A Zn atom (bonded to 4 O; 2.26 Å from the defect) at interstitial H (charge -1; as H on metal; nearest metals Zn at 1.8 Å, In at 1.9 Å, Zn at 2.3 Å, Zn at 2.9 Å and In at 3.5 Å) in amorphous ternary oxide containing indium and zinc in a mole ratio of 2 to 1 was studied in r2SCAN (remark: not checked against measurements; a learned potential made the glass; usually not the lowest form at this charge; without the cell's charged background, about 0.2 eV higher per unit of positive charge; with the core hole its sign may differ), where its initial-state zinc 1s core-electron binding energy minus its mean value in the film without defects equals 0.02 eV and its initial-state zinc 1s core-electron binding energy minus that of the same atom without the defect equals 0.03 eV. H2O2* → OOH* + H* on Cp-precovered Ir(111) (1.9 Cp/nm²) (slab cell with a surface area of 1.61 nm²) was studied in harmonic transition-state theory on rev-vdW-DF2 (remark: this method missed its lab check on clean surfaces' barriers; the layer has a lower arrangement that the search missed; any barrier to entering the layer is left out), where its base-10 logarithm of the reaction probability per incident gas molecule at 300 °C, if not blocked by the layer equals -0.2. Ir(Ti) in rutile TiO2 (charge 0, spin 1/2, about C2h symmetry, nucleus: O with 2 Ti at 1.95 to 1.97 Å and 1 Ir at 1.98 Å, 1.98 Å from the atom with the most spin, mean of 2 alike) was studied in r2SCAN on HSE06 geometries, where its ¹⁷O quadrupole coupling constant equals -4.52 MHz and its net unpaired spin inside the atomic Voronoi polyhedron equals 0.071 electrons. adsorption of Mo(CO)6 on bare hexagonal La2O3(0001) (associative (non-dissociative) adsorption at 0.83 nm⁻²) was studied in RPBE-D3//r2SCAN+rVV10 (remark: not checked against measurements; a bond of the surface opens), where its adsorbate binding energy Eb (more negative = stronger binding) equals -0.27 eV. Within DD-PBE0 on HSE06 geometries, a pair made of a C self-interstitial and substitutional vanadium on the Si site in 4H-SiC (4H polytype, charge 0, spin 1/2, on the quasi-cubic site of Si, about Cs symmetry, nucleus: Si with 4 C at 1.86 to 1.90 Å, 3.11 Å from the atom with the most spin, mean of 2 alike) (remark: the isotropic part lacks core polarization) is found to have an isotropic hyperfine constant a(²⁹Si) of -26.0 MHz and a ²⁹Si anisotropic hyperfine parameter b (with A∥ = a + 2b) of -1.49 MHz. The reaction O-InEt2* + NH3 → O-InEt(NH2)* + C2H6 (co-reactant's ligand exchange; following O-H* + InEt3 → O-InEt2* + C2H6; the grafted In is bonded to one O and one OH of the surface) on (101) surface of α-cristobalite SiO2 with 4.9 Q³ silanols per nm² (A_cell = 1.63 nm²) was studied in transition-state theory on HSE06-D3(BJ)//r2SCAN+rVV10 with a ωB97M-V cluster correction (remark: r2SCAN+rVV10 missed its lab check on barriers; a lower path may exist), where its log10 of the pseudo-first-order rate constant (s⁻¹) for reaction of a free site with the gas at 1 Torr and 100 °C equals -3.5, its log10 of the pseudo-first-order rate constant (s⁻¹) for reaction of a free site with the gas at 1 Torr and 200 °C equals -2.2, its log10 of the pseudo-first-order rate constant (s⁻¹) for reaction of a free site with the gas at 1 Torr and 300 °C equals -1.3, its log10 of the pseudo-first-order rate constant (s⁻¹) for reaction of a free site with the gas at 1 Torr and 400 °C equals -0.7, its log10 surface reaction rate constant (s⁻¹, from the adsorbed state, 100 °C) equals -2.8 and its log10 surface reaction rate constant (s⁻¹, from the adsorbed state, 200 °C) equals 0.5. Within TASK, N_O near the a-SiO2/a-InGaZnO4 interface (d_int = 3.0 Å (in a-InGaZnO4, from interface #1)) (remark: one site in one model; a metastable level in HSE06; includes a wider rearrangement of the stack; an unsure charge correction; its depth differs with its charge; the same calculation in HSE06 missed its lab check) is found to have an Et − Ev (+3/+2), a-InGaZnO4 of 1.43 eV. A Zn atom (neighbours O at 1.96, 1.97 and 2.06 Å; H at 1.82 Å; nearest metal Ga at 2.97 Å; 1.82 Å from the defect) at an O vacancy with one H 2.5 Å away (charge -1; as H on metal; the missing O was bonded to 2 In, 1 Ga and 1 Zn; the metals nearest to the vacant site are In at 1.6 Å, Ga at 1.7 Å, Zn at 2.3 Å, In at 2.6 Å and In at 3.5 Å) in amorphous In-Ga-Zn-O (In:Ga:Zn = 2:3:1) was studied in r2SCAN (remark: such values missed their lab check; a learned potential made the glass; metals trap two of the electrons, and in HSE06 such forms are almost never as stable as charge +1), where its C_Q(⁶⁷Zn) equals 48.7 MHz and its η (EFG) equals 0.39. Within r2SCAN, a Ga atom (bonded to 4 O; 3.57 Å from the defect) at an O vacancy (charge +2; the missing O was bonded to 2 Ga and 1 Zn; nearest metals Ga at 1.9 Å, Ga at 2.2 Å, Zn at 2.5 Å, Ga at 3.4 Å and Ga at 3.5 Å) in amorphous Ga-Zn oxide (Ga:Zn = 2:1) (remark: not checked against measurements; a learned potential made the glass; without the cell's charged background, about 0.2 eV higher per unit of positive charge; with the core hole its sign may differ) is found to have an initial-state gallium 1s core-electron binding energy minus its mean value in the film without defects of -0.58 eV and an initial-state gallium 1s core-electron binding energy minus that of the same atom without the defect of -0.23 eV. Within HSE06 on r2SCAN geometries, an O atom (of a hydroxyl; neighbours Ga at 1.90 Å (which has 4 O), In at 2.27 Å (6 O), In at 2.35 Å (6 O); H at 0.972 Å; 0.97 Å from the defect) at interstitial H (charge +1; as a hydroxyl; nearest metals Ga at 2.3 Å, In at 2.6 Å, Ga at 2.7 Å, In at 2.9 Å and In at 2.9 Å) in amorphous ternary oxide containing indium and gallium in a mole ratio of 1 to 5 (remark: such values missed their lab check; a learned potential made the glass) is found to have a ¹⁷O C_Q of -6.54 MHz and a η (EFG) of 0.88. 2H-WSe2 (P63/mmc) with Br on 1.56% of the Se sites (5.0×10²⁰ cm⁻³) (bulk layered crystal, periodic array of neutral dopants, at the undoped r2SCAN+rVV10 lattice, no spin-orbit coupling) was studied in LAK on r2SCAN+rVV10 geometries (remark: the same calculation in HSE06 missed its lab check), where its c-axis optical effective mass of the undoped host at the same electron density in the rigid-band approximation equals 0.521 m₀ and its optical effective mass perpendicular to the c axis (undoped host, rigid bands, same electron concentration) equals 0.577 m₀. Ni on Cu sites at the (211) twin boundary in θ-CuAl2 (Γ = 1/0.74 atoms/nm²) was studied in RPBE (remark: not checked against measurements), where its energy change on moving the solute from a substitutional site in bulk CuAl2 to the most stable segregation site equals -0.16 eV. Within r2SCAN, an O atom (bonded to 2 Ga and 1 Zn; 3.51 Å from the defect) at interstitial H (charge +1; as a hydroxyl; nearest metals Ga at 2.4 Å, Zn at 2.6 Å, Zn at 2.6 Å, Ga at 2.6 Å and Zn at 2.7 Å) in amorphous Ga-Zn oxide (Ga:Zn = 1:1) (remark: not checked against measurements; a learned potential made the glass; without the cell's charged background, about 0.2 eV higher per unit of positive charge; with the core hole its sign may differ) is found to have an initial-state oxygen 1s core-electron binding energy minus its mean value in the film without defects of 0.28 eV and an initial-state oxygen 1s core-electron binding energy minus that of the same atom without the defect of 0.14 eV. The band of the Ru-C stretch of CH bonded to two C and Ru (mixed with the skeletal bend at CH bonded to two C and Ru; one mode per cell) at the reacting site after the step Si-H* + Ru(EtCp)(dmpd) → Si-Ru(EtCp)* + Hdmpd (dmpd = 2,4-dimethylpentadienyl) on Si(100)-(2×1) with the dangling bond of each dimer atom saturated by H (1.2 nm² per periodic cell) was studied in rev-vdW-DF2 (remark: the product may have lower forms), where its harm. freq. equals 408 cm-1. Within DD-r2SCAN, N(B) in h-BN (total magnetization (μB): 1 for q = +1, 0 for q = 0) (remark: other motions may carry the capture; such barriers missed their lab check, and real ones can be far lower) is found to have an activation barrier for capture of an electron at charge +1, Marcus model of 2.34 eV. Ga replacing As near the interface between an Al2O3 overlayer and In0.5Ga0.5As(110) (IF 1, upper (110) In0.5Ga0.5As face against Al2O3, depth 5.1 Å in In0.5Ga0.5As, NN: 2 Ga, 2 In) was studied in HSE06 (remark: one site in one model; one charge is only metastable; this method missed its lab check), where its ET,vert(-1→-2) − EV(In0.5Ga0.5As) equals 0.84 eV, its E_rel (q: -1 → -2, after the vertical transition) equals 0.26 eV and its mass-weighted structural difference between the equilibrium geometries in charge states -1 and -2 equals 3.8 amu^½ Å.